MgCd7Te8 (F-43m); r²SCAN+rVV10; net magnetic moment μ: 0.00 μ_B/atom
Cu2 P1 S4 (I-4); r²SCAN; net magnetic moment μ: 0.12 μ_B/atom
Cd1 Pt7 Sb2 (I4/mmm); r²SCAN; net magnetic moment μ: 0.00 μ_B/atom
P2 Se2 Te1 (C2/m); r²SCAN+rVV10; net magnetic moment μ: 0.00 μ_B/atom
Ir1 La2 O6 (P2$_{1}$/c); r²SCAN; net magnetic moment μ: 0.00 μ_B/atom
C1 Ge1 Mn3 (Pm-3m); r²SCAN; net magnetic moment μ: 0.00 μ_B/atom
Sn2Se3 (P-3m1); optB86b-vdW; net magnetic moment μ: 0.00 μ_B/atom
C1 Ta1 W1 (P3m1); r²SCAN; net magnetic moment μ: 0.00 μ_B/atom
Au1 O6 Sm3 (P-1); r²SCAN (remark: 4f moments left out); net magnetic moment μ: 0.00 μ_B/atom
Na3 Tl4 (R-3m); r²SCAN; net magnetic moment μ: 0.00 μ_B/atom
Al2 Nb1 Ti3 (P-3m1); r²SCAN+rVV10; net magnetic moment μ: 0.00 μ_B/atom
Ca2 Mg1 N6 Na4 Si2 (C2/m); r²SCAN; net magnetic moment μ: 0.00 μ_B/atom